## Y6AuZn5 (Cmmm)
DFT-r2SCAN results
formation energy: -0.5 eV/atom

## TlPbCo2Cl8 (R-3)
r²SCAN+U+rVV10 results
formation energy: -1.0 eV/atom

## SrCdSbBr (R-3m)
r²SCAN+rVV10 results
formation energy: -1.3 eV/atom

## ReO2Br2 (I4/mmm)
r²SCAN+rVV10 results
formation energy: -1.1 eV/atom

## ordered Cs0.5Li0.5CuI2 (I222)
r²SCAN+rVV10 results
formation energy: -0.8 eV/atom

## SrScZn2Ga2 (P-3m1)
DFT-r2SCAN results
formation energy: -0.5 eV/atom

## Sr2In3Bi2 (C2/m)
r²SCAN+rVV10 results
formation energy: -0.5 eV/atom

## Cu2PuBr6 (P21/c)
r²SCAN+U+rVV10 results
formation energy: -1.1 eV/atom

## KNaMnO2 (Cccm)
r²SCAN+U results
formation energy: -1.7 eV/atom

## α-Gd2Si2O7
DFT-r2SCAN results
formation energy: -3.4 eV/atom

## AlTeS2 (R-3m)
DFT-r2SCAN results
formation energy: -0.7 eV/atom

## EuIrTlH6 (F-43m)
DFT-r2SCAN results
formation energy: -0.4 eV/atom

## C17H18N2O2 (P-1)
r²SCAN+rVV10 results
formation energy: -0.2 eV/atom

## Hf3Zr3NiSn2 (P-62m)
DFT-r2SCAN results
formation energy: -0.5 eV/atom

## Cu3Au (P63/mmc)
DFT-r2SCAN results
formation energy: 0.0 eV/atom
experiment: Cu3Au (phase not stated): formation enthalpy = -27.5 kJ/mol (298 K)

## ordered Ba0.5Sr0.5RhN (P-4m2)
DFT-r2SCAN results
formation energy: -0.6 eV/atom

## Tm3Pt2Ga9 (Immm)
DFT-r2SCAN results
formation energy: -0.7 eV/atom

## Tl3(SeH)4 (P-1)
r²SCAN+rVV10 results
formation energy: -0.1 eV/atom

## LaSBr (P21/c)
r²SCAN+rVV10 results
formation energy: -2.4 eV/atom

## BaP3 (C2/m)
DFT-r2SCAN results
formation energy: -0.8 eV/atom

## Ca2Ni2Zn3 (C2/m)
DFT-r2SCAN results
formation energy: -0.3 eV/atom

## Sr2Au3InGe4 (P-4m2)
DFT-r2SCAN results
formation energy: -0.5 eV/atom

## CsBCl3 (Pnnm)
r²SCAN+rVV10 results
formation energy: -1.6 eV/atom

## Cs2SrMgI6 (Fm-3m)
r²SCAN+rVV10 results
formation energy: -1.7 eV/atom

## VBrCl2 (P-1)
r²SCAN+U+rVV10 results
formation energy: -1.3 eV/atom

## SrCoI4 (I41/amd)
r²SCAN+U+rVV10 results
formation energy: -1.0 eV/atom

## SrSiS3 (C2/m)
DFT-r2SCAN results
formation energy: -1.5 eV/atom

## Y3Ge2 (P4/mbm)
DFT-r2SCAN results
formation energy: -0.9 eV/atom

## Sc5Cu4Ag (P4/mmm)
DFT-r2SCAN results
formation energy: -0.3 eV/atom

## KMo3S3 (P63/m)
r²SCAN+rVV10 results
formation energy: -0.9 eV/atom

## SmPSe4 (P-1)
r²SCAN+rVV10 results
formation energy: -1.0 eV/atom

## Lu2Ni2In (P4/mbm)
DFT-r2SCAN results
formation energy: -0.5 eV/atom